Computed values

With DFT (r2SCAN), we obtain for monoclinic P21/c HfO2 with 6.25% Sn substitution on the cation sublattice and 3.12% uncompensated vacancies on the O sublattice (stress-free, one quasi-random Hf30Sn2O62 cell) (remark: not checked against measurements) a smallest pseudocubic lattice constant of 5.093 Å, a b_pc (a_pc ≤ b_pc ≤ c_pc) of 5.175 Å and a longest cell edge in the pseudocubic setting of 5.303 Å.
With DFT (LDA), we obtain for charge-compensated In-doped tetragonal ZrO2 (P42/nmc) with In on 6.25% of cation sites and vacancies on 1.56% of O sites (clamped to the polar phase's (111) plane at -2% biaxial strain, in its own lowest orientation, one quasi-random Zr30In2O63 cell) (remark: not checked against measurements) a smallest pseudocubic lattice constant of 5.022 Å, a b_pc (a_pc ≤ b_pc ≤ c_pc) of 5.025 Å and a longest cell edge in the pseudocubic setting of 5.112 Å.
With r2SCAN+rVV10, we obtain for monoclinic HfO2 (P21/c) alloyed with Ce at 12.5% of the metal sites (clamped to the polar phase's (111) plane at 0% biaxial strain, in its own lowest orientation, one quasi-random Hf28Ce4O64 cell) (remark: not checked against measurements; the monoclinic phase is strongly distorted) a smallest pseudocubic lattice constant of 5.091 Å, a b_pc (a_pc ≤ b_pc ≤ c_pc) of 5.199 Å and a longest cell edge in the pseudocubic setting of 5.404 Å.
Calculations on the antipolar Pbca polymorph of HfO2 co-substituted with gadolinium (6.25% of metal sites) and cerium (3.12% of metal sites) and compensated by oxygen vacancies (1.56% of oxygen sites) (stress-free, one quasi-random Hf29Gd2CeO63 cell) with DFT (LDA) (remark: not checked against measurements) yield a smallest pseudocubic lattice constant of 4.993 Å, a b_pc (a_pc ≤ b_pc ≤ c_pc) of 5.055 Å and a longest cell edge in the pseudocubic setting of 5.199 Å.
Calculations on tetragonal (P42/nmc) Hf0.5Zr0.5O2 with Gd on 12.5% of the cation sites, Ge on 6.25% of the cation sites and compensating vacancies on 3.12% of the O sites (stress-free, one quasi-random Hf13Zr13Gd4Ge2O62 cell) with hybrid DFT (HSE06) (remark: not checked against measurements; the tetragonal cell is distorted, and is tetragonal only on average) yield a smallest pseudocubic lattice constant of 5.110 Å, a b_pc (a_pc ≤ b_pc ≤ c_pc) of 5.130 Å and a longest cell edge in the pseudocubic setting of 5.180 Å.
With r2SCAN+rVV10, we obtain for iron-doped o-HfO2 (Pbcn), dopant content 18.8% of cation sites, compensating oxygen-vacancy content 4.69% of oxygen sites (stress-free, one quasi-random Hf26Fe6O61 cell) (remark: not checked against measurements) a smallest pseudocubic lattice constant of 4.869 Å, a b_pc (a_pc ≤ b_pc ≤ c_pc) of 5.178 Å and a longest cell edge in the pseudocubic setting of 5.668 Å.
With DFT-PBEsol, we obtain for the antipolar Pbca phase of Hf0.5Zr0.5O2 with Zn substituted on 9.38% of the cation sites and 4.69% of the O sites vacant for charge compensation (stress-free, one quasi-random Zr15Hf14Zn3O61 cell) (remark: not checked against measurements) a smallest pseudocubic lattice constant of 5.035 Å, a b_pc (a_pc ≤ b_pc ≤ c_pc) of 5.100 Å and a longest cell edge in the pseudocubic setting of 5.168 Å.
With r2SCAN+rVV10, we obtain for monoclinic (P21/c) Hf0.5Zr0.5O2 with Cd on 3.12% of the cation sites and compensating vacancies on 1.56% of the O sites (stress-free, one quasi-random Zr16Hf15CdO63 cell) (remark: not checked against measurements) a smallest pseudocubic lattice constant of 5.120 Å, a b_pc (a_pc ≤ b_pc ≤ c_pc) of 5.207 Å and a longest cell edge in the pseudocubic setting of 5.290 Å.
With DFT (LDA), we obtain for polar orthorhombic (Pca21) ZrO2 (clamped to the polar phase's (111) plane at +2% biaxial strain, in its own lowest orientation) (remark: not checked against measurements) a smallest pseudocubic lattice constant of 5.056 Å, a b_pc (a_pc ≤ b_pc ≤ c_pc) of 5.062 Å and a longest cell edge in the pseudocubic setting of 5.259 Å.
Calculations on lanthanum and fluorine co-doped monoclinic Hf0.5Zr0.5O2 (P21/c) with cation-site and anion-site dopant fractions of 6.25% and 3.12% respectively (stress-free, one quasi-random Hf15Zr15La2O62F2 cell) with DFT (LDA) (remark: not checked against measurements) yield a smallest pseudocubic lattice constant of 5.120 Å, a b_pc (a_pc ≤ b_pc ≤ c_pc) of 5.190 Å and a longest cell edge in the pseudocubic setting of 5.261 Å.
Calculations on charge-compensated Sr-doped tetragonal ZrO2 (P42/nmc) with Sr on 6.25% of cation sites and vacancies on 3.12% of O sites (clamped to the polar phase's (111) plane at -2% biaxial strain, in its own lowest orientation, one quasi-random Zr30Sr2O62 cell) with DFT (r2SCAN) (remark: not checked against measurements; the tetragonal cell is distorted, and is tetragonal only on average) yield a smallest pseudocubic lattice constant of 5.133 Å, a b_pc (a_pc ≤ b_pc ≤ c_pc) of 5.145 Å and a longest cell edge in the pseudocubic setting of 5.206 Å.
With r2SCAN+rVV10, we obtain for the antipolar Pbca phase of HfO2 with Al substituted on 12.5% of the cation sites and 3.12% of the O sites vacant for charge compensation (stress-free, one quasi-random Hf28Al4O62 cell) (remark: not checked against measurements) a smallest pseudocubic lattice constant of 4.960 Å, a b_pc (a_pc ≤ b_pc ≤ c_pc) of 5.018 Å and a longest cell edge in the pseudocubic setting of 5.161 Å.
Calculations on charge-compensated Ba-doped tetragonal Hf0.5Zr0.5O2 (P42/nmc) with Ba on 3.12% of cation sites and vacancies on 1.56% of O sites (clamped to the polar phase's (111) plane at +2% biaxial strain, in its own lowest orientation, one quasi-random Zr16Hf15BaO63 cell) with DFT (LDA) (remark: not checked against measurements; the tetragonal cell is distorted, and is tetragonal only on average) yield a smallest pseudocubic lattice constant of 5.091 Å, a b_pc (a_pc ≤ b_pc ≤ c_pc) of 5.104 Å and a longest cell edge in the pseudocubic setting of 5.126 Å.
Calculations on tetragonal (P42/nmc) HfO2 with N on 3.12% of the anion sites and F on 3.12% of the anion sites (stress-free, Hf32O60N2F2 cell) with DFT (LDA) (remark: not checked against measurements; the tetragonal cell is distorted, and is tetragonal only on average) yield a smallest pseudocubic lattice constant of 5.012 Å, a b_pc (a_pc ≤ b_pc ≤ c_pc) of 5.041 Å and a longest cell edge in the pseudocubic setting of 5.124 Å.
With DFT (LDA), we obtain for the antipolar Pbca polymorph of Hf0.5Zr0.5O2 co-substituted with lanthanum (6.25% of metal sites) and germanium (3.12% of metal sites) and compensated by oxygen vacancies (1.56% of oxygen sites) (stress-free, one quasi-random Zr15Hf14La2GeO63 cell) (remark: not checked against measurements) a smallest pseudocubic lattice constant of 4.994 Å, a b_pc (a_pc ≤ b_pc ≤ c_pc) of 5.052 Å and a longest cell edge in the pseudocubic setting of 5.201 Å.
Calculations on charge-compensated Mg-doped tetragonal HfO2 (P42/nmc) with Mg on 3.12% of cation sites and vacancies on 1.56% of O sites (clamped to the polar phase's (001) plane at 0% biaxial strain, in its own lowest orientation, one quasi-random Hf31MgO63 cell) with r2SCAN+rVV10 (remark: not checked against measurements; the tetragonal cell is distorted, and is tetragonal only on average) yield a smallest pseudocubic lattice constant of 5.015 Å, a b_pc (a_pc ≤ b_pc ≤ c_pc) of 5.078 Å and a longest cell edge in the pseudocubic setting of 5.223 Å.
Calculations on Pca2₁ HfO2 with 3.12% Sr on cation sites, compensated by vacancies on 1.56% of O sites (clamped to the polar phase's (111) plane at +1% biaxial strain, in its own lowest orientation, one quasi-random Hf31SrO63 cell) with DFT (LDA) (remark: not checked against measurements) yield a smallest pseudocubic lattice constant of 5.003 Å, a b_pc (a_pc ≤ b_pc ≤ c_pc) of 5.035 Å and a longest cell edge in the pseudocubic setting of 5.214 Å.
With DFT (r2SCAN), we obtain for Ce-doped t-ZrO2 (P42/nmc, 12.5% Ce on cation sites) (clamped to the polar phase's (111) plane at -2% biaxial strain, in its own lowest orientation, one quasi-random Zr28Ce4O64 cell) (remark: not checked against measurements) a smallest pseudocubic lattice constant of 5.125 Å, a b_pc (a_pc ≤ b_pc ≤ c_pc) of 5.130 Å and a longest cell edge in the pseudocubic setting of 5.277 Å.
With DFT-PBEsol, we obtain for monoclinic Hf0.5Zr0.5O2 (P21/c) alloyed with Ti at 6.25% of the metal sites (clamped to the polar phase's (001) plane at +2% biaxial strain, in its own lowest orientation, one quasi-random Hf15Zr15Ti2O64 cell) (remark: not checked against measurements) a smallest pseudocubic lattice constant of 5.112 Å, a b_pc (a_pc ≤ b_pc ≤ c_pc) of 5.114 Å and a longest cell edge in the pseudocubic setting of 5.338 Å.
Calculations on aluminum-doped Hf0.5Zr0.5O2, monoclinic P21/c polymorph, 6.25% cation-site substitution, 1.56% of O sites vacant as compensation (clamped to the polar phase's (111) plane at +2% biaxial strain, in its own lowest orientation, one quasi-random Hf15Zr15Al2O63 cell) with DFT (r2SCAN) (remark: not checked against measurements) yield a smallest pseudocubic lattice constant of 4.965 Å, a b_pc (a_pc ≤ b_pc ≤ c_pc) of 5.131 Å and a longest cell edge in the pseudocubic setting of 5.286 Å.
Calculations on the non-polar Pbcn phase of HfO2 with 9.38% of the cations replaced by Ti (stress-free, one quasi-random Hf29Ti3O64 cell) with DFT (r2SCAN) (remark: not checked against measurements) yield a smallest pseudocubic lattice constant of 4.875 Å, a b_pc (a_pc ≤ b_pc ≤ c_pc) of 5.188 Å and a longest cell edge in the pseudocubic setting of 5.715 Å.
With DFT-PBEsol, we obtain for charge-compensated Gd-doped tetragonal Hf0.5Zr0.5O2 (P42/nmc) with Gd on 6.25% of cation sites and vacancies on 1.56% of O sites (clamped to the polar phase's (111) plane at +2% biaxial strain, in its own lowest orientation, one quasi-random Hf15Zr15Gd2O63 cell) (remark: not checked against measurements; the tetragonal cell is distorted, and is tetragonal only on average) a smallest pseudocubic lattice constant of 5.111 Å, a b_pc (a_pc ≤ b_pc ≤ c_pc) of 5.144 Å and a longest cell edge in the pseudocubic setting of 5.215 Å.
Calculations on tetragonal (P42/nmc) Hf0.5Zr0.5O2 with Gd on 6.25% of the cation sites, Ce on 3.12% of the cation sites and compensating vacancies on 1.56% of the O sites (stress-free, one quasi-random Zr15Hf14Gd2CeO63 cell) with DFT (LDA) (remark: not checked against measurements) yield a smallest pseudocubic lattice constant of 5.053 Å, a b_pc (a_pc ≤ b_pc ≤ c_pc) of 5.071 Å and a longest cell edge in the pseudocubic setting of 5.100 Å.
Calculations on polar orthorhombic (Pca21) ZrO2 with Ge on 6.25% of the cation sites (clamped to the polar phase's (001) plane at 0% biaxial strain, in its own lowest orientation, one quasi-random Zr30Ge2O64 cell) with DFT-PBEsol (remark: not checked against measurements) yield a smallest pseudocubic lattice constant of 5.033 Å, a b_pc (a_pc ≤ b_pc ≤ c_pc) of 5.058 Å and a longest cell edge in the pseudocubic setting of 5.279 Å.
Calculations on charge-compensated La-doped tetragonal Hf0.5Zr0.5O2 (P42/nmc) with La on 6.25% of cation sites and vacancies on 1.56% of O sites (stress-free, one quasi-random Hf15Zr15La2O63 cell) with hybrid DFT (HSE06) (remark: not checked against measurements; the tetragonal cell is distorted, and is tetragonal only on average) yield a smallest pseudocubic lattice constant of 5.123 Å, a b_pc (a_pc ≤ b_pc ≤ c_pc) of 5.123 Å and a longest cell edge in the pseudocubic setting of 5.209 Å.
With DFT-PBEsol, we obtain for Ce-doped t-Hf0.5Zr0.5O2 (P42/nmc, 6.25% Ce on cation sites) (clamped to the polar phase's (001) plane at -1% biaxial strain, in its own lowest orientation, one quasi-random Hf15Zr15Ce2O64 cell) (remark: not checked against measurements) a smallest pseudocubic lattice constant of 5.011 Å, a b_pc (a_pc ≤ b_pc ≤ c_pc) of 5.098 Å and a longest cell edge in the pseudocubic setting of 5.208 Å.
With DFT (LDA), we obtain for antipolar orthorhombic (Pbca) HfO2 co-doped with 3.12 cat.% Gd and 3.12 cat.% Nb (stress-free, one quasi-random Hf30GdNbO64 cell) (remark: not checked against measurements) a smallest pseudocubic lattice constant of 4.957 Å, a b_pc (a_pc ≤ b_pc ≤ c_pc) of 5.009 Å and a longest cell edge in the pseudocubic setting of 5.182 Å.
With DFT (r2SCAN), we obtain for gallium-doped Hf0.5Zr0.5O2, monoclinic P21/c polymorph, 12.5% cation-site substitution, 3.12% of O sites vacant as compensation (clamped to the polar phase's (001) plane at -2% biaxial strain, in its own lowest orientation, one quasi-random Hf14Zr14Ga4O62 cell) (remark: not checked against measurements) a smallest pseudocubic lattice constant of 4.926 Å, a b_pc (a_pc ≤ b_pc ≤ c_pc) of 5.166 Å and a longest cell edge in the pseudocubic setting of 5.361 Å.
Calculations on beryllium-doped Hf0.5Zr0.5O2, monoclinic P21/c polymorph, 3.12% cation-site substitution, 1.56% of O sites vacant as compensation (clamped to the polar phase's (111) plane at +2% biaxial strain, in its own lowest orientation, one quasi-random Zr16Hf15BeO63 cell) with DFT (LDA) (remark: not checked against measurements) yield a smallest pseudocubic lattice constant of 4.905 Å, a b_pc (a_pc ≤ b_pc ≤ c_pc) of 5.063 Å and a longest cell edge in the pseudocubic setting of 5.275 Å.
With DFT (LDA), we obtain for non-polar orthorhombic HfO2 (space group Pbcn) co-doped with 12.5 cat.% In and 12.5 cat.% Ta (stress-free, one quasi-random Hf24In4Ta4O64 cell) (remark: not checked against measurements) a smallest pseudocubic lattice constant of 4.862 Å, a b_pc (a_pc ≤ b_pc ≤ c_pc) of 5.148 Å and a longest cell edge in the pseudocubic setting of 5.660 Å.
With hybrid DFT (HSE06), we obtain for monoclinic (P21/c) HfO2 with Si on 3.12% of the cation sites and Sn on 3.12% of the cation sites (stress-free, one quasi-random Hf30SiSnO64 cell) (remark: not checked against measurements) a smallest pseudocubic lattice constant of 5.115 Å, a b_pc (a_pc ≤ b_pc ≤ c_pc) of 5.135 Å and a longest cell edge in the pseudocubic setting of 5.331 Å.
Calculations on charge-compensated Ba-doped tetragonal HfO2 (P42/nmc) with Ba on 3.12% of cation sites and vacancies on 1.56% of O sites (clamped to the polar phase's (111) plane at -1% biaxial strain, in its own lowest orientation, one quasi-random Hf31BaO63 cell) with DFT (LDA) (remark: not checked against measurements; the tetragonal cell is distorted, and is tetragonal only on average) yield a smallest pseudocubic lattice constant of 5.032 Å, a b_pc (a_pc ≤ b_pc ≤ c_pc) of 5.037 Å and a longest cell edge in the pseudocubic setting of 5.056 Å.